crystal & case & functional & remark & result \\
\hline
glassy InGaZnO4 & O atom (bonded to 2 In, 1 Ga and 1 Zn; 2.74 Å from the defect) at an O vacancy holding one H (charge -1; as H on metal; the missing O was bonded to 2 Ga and 1 Zn; nearest metals Ga at 1.9 Å, Zn at 2.1 Å, Ga at 2.7 Å, Ga at 3.1 Å and Zn at 3.4 Å) & r²SCAN & not checked against measurements; a learned potential made the glass; it may ionize in a larger cell; metals trap two of the electrons, and in HSE06 such forms are almost never as stable as charge +1; without the cell's charged background, about 0.2 eV higher per unit of positive charge; with the core hole its sign may differ & initial-state O 1s binding-energy shift (relative to its element's mean in the defect-free film) 0.22 eV; initial-state O 1s binding-energy shift (relative to the same atom without the defect) -0.15 eV \\
encounter complex in the gas-phase addition reaction of MoOCl4 with N2H4 yielding Mo(NH2NH)(OH)Cl4 & spin singlet & ωB97M-V//ωB97X-D3(BJ) & not checked against measurements & enthalpy at 298 K relative to the separated reactants -92.3 kJ/mol \\
methylated a-SiO2 slab modeling SiOCH, bearing 2.8 Si-CH3 groups and 1.4 OH groups per nm² & reaction O-H* + Ta(NMe2)5 → O-Ta(NMe2)4* + HNMe2 (Ta(NMe2)5 = pentakis(dimethylamido)tantalum) at a full inhibitor layer of (dimethylamino)trimethylsilane (bound by SiMe3(NMe2) + H* → SiC3H9* + C2H7N; 0.7 per nm²), 1.45 nm² supercell & r²SCAN+rVV10 & one patch of a glass that a learned potential made; the slab may have a lower form & reacting H-N distance at the transition state 1.37 Å; reacting Ta-O distance at the transition state 3.19 Å; reacting O-H distance at the transition state 1.15 Å; reacting Ta-N distance at the transition state 2.20 Å \\
amorphous In-Zn oxide (In:Zn = 1:5) & In atom (bonded to 5 O; 2.62 Å from the defect) at an O vacancy holding two H (charge +2; as one H on metal and a hydroxyl; the missing O was bonded to 1 In and 3 Zn; nearest metals Zn at 1.9 Å, Zn at 2.2 Å, In at 2.3 Å, Zn at 2.8 Å and Zn at 3.1 Å) & r²SCAN & not checked against measurements; a learned potential made the glass; without the cell's charged background, about 0.2 eV higher per unit of positive charge; with the core hole its sign may differ & initial-state In 1s binding-energy shift (relative to its element's mean in the defect-free film) -0.28 eV; initial-state In 1s binding-energy shift (relative to the same atom without the defect) 0.29 eV \\
amorphous In-Ga-Zn oxide (In:Ga:Zn = 1:3:2) & Zn atom (bonded to 4 O; 2.93 Å from the defect) at interstitial H (charge +1; as a hydroxyl; nearest metals Ga at 2.4 Å, Zn at 2.5 Å, Zn at 2.8 Å, Zn at 2.9 Å and Zn at 2.9 Å) & r²SCAN & not checked against measurements; a learned potential made the glass; without the cell's charged background, about 0.2 eV higher per unit of positive charge; with the core hole its sign may differ & initial-state Zn 1s binding-energy shift (relative to its element's mean in the defect-free film) 0.03 eV; initial-state Zn 1s binding-energy shift (relative to the same atom without the defect) 0.20 eV \\
one In adatom on free-standing graphene containing a V3 triple vacancy & - & r²SCAN+rVV10 & not checked against measurements; leaving the opening costs more & barrier to pass through the sheet from its deepest site 0.81 eV \\
CH2NH2_ad → CHNH2_ad + H_ad on PtSi (011) (Si-terminated, axes b < a < c) & - & r²SCAN+rVV10//rev-vdW-DF2 & not checked against measurements & reaction energy (each species adsorbed separately) 0.10 eV \\
amorphous In-Ga mixed oxide with a molar In-to-Ga ratio of 1:1 & O atom (bonded to 2 In and 2 Ga; 2.88 Å from the defect) at an O vacancy holding one H (charge -1; as H on metal; the missing O was bonded to 4 In; nearest metals In at 2.1 Å, In at 2.3 Å, In at 2.3 Å, In at 2.6 Å and Ga at 3.1 Å) & HSE06 on r²SCAN geometries & such values missed their lab check; a learned potential made the glass; it may ionize in a larger cell; metals trap two of the electrons, and in HSE06 such forms are almost never as stable as charge +1 & quadrupole coupling C_Q of ¹⁷O -1.84 MHz \\